Simulation summary

1. a free-standing (111) film of 6 cation layers cut from polar orthorhombic (Pca21) ZrO2, polar axis c, with 1 × (OH⁻ added on the positive face and H⁺ added on the negative face), doped with 1 Sr for Zr and 1 O vacancy per 46 Å² cell, dopants in the outermost cation layer at the polarization's negative face: r2SCAN on r2SCAN+rVV10 geometries (remark: not checked against measurements; includes a lasting rearrangement of the host) solution energy E_sol referenced to NaCl-type SrO and monoclinic ZrO2 -1.294 eV per Sr
2. free-standing (001) slab of monoclinic (P21/c) Hf0.5Zr0.5O2 with 6 cation layers, Hf and Zr planes in alternation, 2×1 cell, bare slab, 1 Sr substituted for Hf and 1 O vacancy per 53 Å² cell, dopants at mid-thickness: r2SCAN+rVV10 (remark: not checked against measurements) solution energy E_sol referenced to NaCl-type SrO and monoclinic HfO2 1.112 eV per Sr